Calculated properties

Calculations on cubic perovskite BaTiO₃ (sheared by +1.5% between the [001] and [110] axes) with DFT-PBEsol yield a strain energy Es of 1.097 meV per atom and a shear stress σs of 1.877 GPa.
With DFT-r2SCAN, we obtain for tetragonal KNbO₃ (space group P4mm) (sheared by +1.8% between the [110] and [001] axes) a strain energy Es of -0.128 meV per atom and a shear stress σs of 1.258 GPa.
With DFT-r2SCAN, we obtain for monoclinic In₃Ga₃PSb₅ (space group Pm) (uniaxial strain ∥ [001]: +2.4%, transverse dimensions constant) a strain energy Es of 5.031 meV per atom and an applied uniaxial stress (σ > 0 for tension) of 2.261 GPa.
Calculations on trigonal ordered In₀.₇₅Al₀.₂₅P₀.₇₅As₀.₂₅ (space group P3m1) (-1.5% isotropic strain within the (0001) plane) with GFN1-xTB (tight binding) yield a strain energy Es of 4.270 meV per atom and a mean in-plane stress σ∥ (positive = tensile) of -1.797 GPa.
With DFT-PBEsol, we obtain for PtCu3 (space group Pmm2) (-3% uniaxial strain along [010], other dimensions held) (remark: doubtful) a strain energy Es of 12.52 meV per atom.
Calculations on high tridymite (SiO₂) (sheared by +1.5% between the [11-20] and [0001] axes) with non-SCC DFTB (tight binding) yield a strain energy Es of 0.541 meV per atom and a shear stress σs of 0.713 GPa.
Calculations on monoclinic Tl₂Cu₂ZrSe₄ (space group C2/m) (-0.5% isotropic strain within the (001) plane) with DFT-PBEsol yield a strain energy Es of 0.340 meV per atom and a mean in-plane stress σ∥ (positive = tensile) of -0.424 GPa.
With GFN1-xTB (tight binding), we obtain for rhombohedral ordered In₀.₂₅Ga₀.₇₅N (space group R3m) (sheared by +1.5% between the [0001] and [1-100] axes) a strain energy Es of 0.398 meV per atom and a shear stress σs of 0.619 GPa.